The neutral $\mathrm{V_{Cu}}$ defect (site 4 of 5) in LaCu$_{10}$In (Pmmm) (calculated in a cell of 24 atoms) was studied in PBEsol, where its near-Fermi-level density of states (DOS, window half-width ≈ 0.4 eV) equals 0.416 states/eV per atom.
Au$_3$Al$_2$ (Pnma) was studied in r2SCAN (remark: doubtful), where its near-Fermi-level density of states (DOS, window half-width ≈ 0.4 eV) equals 0.213 states/eV per atom.